Computed values

PET-OMat-S (machine-learned potential) gives HgBa2CoO4 (#123) (uniaxial [100] strain of +1.5%) a volume of 19.4 Å3/atom.